Calculated properties

Hf2TiO6 (space group Pbcn, #60)
functional: the study of doping limits (r2SCAN, against HSE06's band edges)
p-type doping limit relative to the valence band maximum: 1.65 eV
depth of the n-type pinning level below the bottom of the conduction band: 0.30 eV